DFT results

[HSE] orthorhombic InSbSe (No. 62): computed band gap = 1.18 eV